DFT results

When monoclinic Hf$_2$O$_8$TiZr [P2/m, monoclinic] (+1.5% strain along the [001] axis, no transverse cell relaxation) is calculated with GGA-PBEsol, the direction-averaged hole mass m$_h$ (harmonic mean) is 2.083 m0, the energy relative to the unstrained structure is 2.053 meV per atom and the longitudinal stress in uniaxial tension (+) or compression (−) is 4.083 GPa.
We ran PET-OMat-S (machine-learned potential) on tetragonal N$_2$ScY [P4/mmm, tetragonal] and found that its lowest optical phonon frequency at Γ (imaginary shown as negative) is -117.4 1/cm.
We ran GGA-PBE on orthorhombic O$_8$SiSn$_3$ [Cmmm, orthorhombic] (under 5 GPa pressure) and found that its conduction-band effective mass is 0.22 m0.
When hexagonal AlPtY [P$\bar{6}$2m, hexagonal] is calculated with WC, the heat of formation is -1.14 eV atom⁻¹.
We ran PET-OMat-S (machine-learned potential) on rhombohedral AlGa$_2$InO$_6$ [R3, rhombohedral] and found that its mean atomic volume is 10.4 Å3/atom.
When AlNbO4 [P21] is calculated with GGA-PBEsol, the heat of formation is -2.81 eV atom⁻¹.
When cubic CuNi$_2$O$_4$ [Fd$\bar{3}$m, cubic] is calculated with GGA-PBEsol (remark: doubtful: a missing or small moment may come from starting with too little spin, or none), the density of states N(E) averaged over approximately E$_F$ ± 0.4 eV is 0.585 states/eV per atom.
In experiments on Cd3Mg (P63/mmc), a = 6.23, c = 5.05 Å (DO19). We ran GGA-PBE on D019 Cd$_3$Mg and found that its lattice parameter a is 6.286 Å, its c is 5.128 Å, its density ρ is 6.843 g/cm3 and its average distance from each atom to its closest neighbor is 3.134 Å.
We ran GGA-PBE on cubic BCo$_6$Cr$_6$ [Fd$\bar{3}$m, cubic] and found that its mean atomic volume is 10.8 Å3/atom.
When CoBC [P-6m2] is calculated with LDA, the density of states N(E) averaged over approximately E$_F$ ± 0.2 eV is 0.998 states/eV per atom, the ⟨v$_F$⟩ is 2.018 10⁵ m/s, the spin polarization around the Fermi energy is -82.67 % and the largest atomic spin magnetic moment is 1.372 μB.
When ZrPtSSe3 [Pm] is calculated with rev-vdW-DF2 (remark: doubtful: the gap is so narrow that the bands may be crossed or inverted), the calculated direct band gap is 0.599 eV.
We ran r²SCAN on monoclinic Mg$_3$Pb$_3$S$_8$Zn$_2$ [C2/m, monoclinic] (fixed Mg$_3$Cd$_3$Zn$_2$S$_8$ cell) and found that its direction-averaged hole mass m$_h$ (harmonic mean) is 0.499 m0.
We ran HSE on orthorhombic FeS$_2$ [Pnnm, orthorhombic] (fixed FeSe$_2$ cell) and found that its calculated direct band gap is 2.727 eV.
When TaNbN [P3m1] is calculated with PET-OMAD-S (machine-learned potential), the elastic constant C$_{44}$ is 77.29 GPa, the ν$_H$ is 0.338, the longitudinal wave velocity of the polycrystalline aggregate is 5.502 km s⁻¹, the transverse wave speed c$_T$ in a polycrystalline solid is 2.725 km s⁻¹ and the Debye characteristic temperature from elastic data is 385.0 K.
We ran WC on tetragonal GeO$_8$Zr$_3$ [I$\bar{4}$2m, tetragonal] and found that its calculated direct band gap is 4.077 eV.
We ran MACE-MPA-0+D3(BJ) (machine-learned potential) on rhombohedral CLi$_2$Mg$_2$O [R3m, rhombohedral] (under 4.5 GPa pressure) and found that its mean atomic volume is 10.4 Å3/atom.
We ran MACE-MPA-0 (machine-learned potential) on Cd3SeTe2 [Cm] (-0.5% uniaxial strain along [001]) and found that its mean atomic volume is 34.4 Å3/atom.
We ran PBE+D3(BJ) on monoclinic Al$_4$As$_3$Ga$_2$Sb$_3$ [Cm, monoclinic] ((100) biaxial strain, ε = -0.75%) (remark: doubtful) and found that its direction-averaged hole mass m$_h$ (harmonic mean) is 0.147 m0.
We ran Stillinger-Weber (force field) on trigonal HgS$_3$Zn$_2$ [P3m1, trigonal] and found that its elastic constant C$_{44}$ is 21.99 GPa, its ν$_H$ is 0.357, its longitudinal wave velocity of the polycrystalline aggregate is 4.688 km s⁻¹, its transverse wave speed c$_T$ in a polycrystalline solid is 2.212 km s⁻¹ and its Debye characteristic temperature from elastic data is 266.6 K.
We ran LDA on hexagonal AlC$_4$SiW$_6$ [P$\bar{6}$m2, hexagonal] and found that its density of states N(E) averaged over approximately E$_F$ ± 0.4 eV is 0.608 states/eV per atom.
We ran GGA-PBE on orthorhombic Al$_{10}$Fe$_2$Lu [Cmcm, orthorhombic] and found that its mean atomic volume is 15.5 Å3/atom.
We ran revPBE on tetragonal B$_4$CoFeMo$_4$ [P4/m, tetragonal] ((110) biaxial strain, ε = -1%) and found that its magnetic moment per atom is 0.19 μ_B/atom.
When a free-standing 2D crystal of GaIn$_5$S$_6$ (fixed In$_5$GaSe$_6$ cell) is calculated with HSE06@PBE, the calculated direct band gap is 2.116 eV.
We ran PBE+D3(BJ) on Zr₂SSeTe₂ [P3m1, no. 156] (-1% strain applied along the [11̄00] axis) and found that its mean atomic volume is 26.1 Å3/atom.
When rhombohedral Al$_5$AsP$_4$ [R3m, rhombohedral] is calculated with AM05, the heat of formation is -0.50 eV atom⁻¹.
When tetragonal BaFLiTe [P4/nmm, tetragonal] ((110) biaxial strain, ε = -1.6%) is calculated with r²SCAN, the energy relative to the unstrained structure is 2.908 meV per atom and the direction-averaged in-plane stress σ$_{ip}$ (positive for tension) is -1.115 GPa.
When orthorhombic CoFe$_3$Ni$_4$Pd$_4$ [Pmm2, orthorhombic] ((001) biaxial strain, ε = +1.6%) is calculated with EAM (force field), the mean atomic volume is 12.7 Å3/atom.
When SnGe3 [P63mc] (-0.5% biaxial strain in the (0001) plane) is calculated with MACE-MPA-0 (machine-learned potential), the mean atomic volume is 26.2 Å3/atom.
We ran LDA on rock-salt PbTe [Fm$\bar{3}$m, cubic] (uniaxial strain ε = +1.2% along [001]) and found that its lowest optical phonon frequency at Γ (imaginary shown as negative) is 29.08 1/cm.
We ran HSE on a free-standing 2D crystal of Se$_3$TeZr$_2$ and found that its calculated energy band gap is 0.88 eV.
When monoclinic Co$_2$PdSi$_4$Zr [Pm, monoclinic] (under 8 GPa pressure) is calculated with GGA-PBE, the mean atomic volume is 13.4 Å3/atom.
We ran PET-OMat-S (machine-learned potential) on orthorhombic AuCoSn$_2$ [Imm2, orthorhombic] and found that its lowest optical phonon frequency at Γ (imaginary shown as negative) is 39.16 1/cm.